Formula  Case  Theory  Mean O–Si anchoring bond length, pre-kick [angstrom]  pre-kick Bader charge of the kicked O [e]  Mean partial charge from Bader analysis on the silicon attached to it before momentum transfer [e]
α-quartz SiO2(10-10) with 7.6 vicinal silanols per nm²  recoil ejection of O from the surface, O atom 1.12 Å below the topmost atom, with 2 O-Si bonds to the surface, recoil along the outward surface normal, 1.31 nm² cell, 0 K  r²SCAN  1.61  -1.62  3.23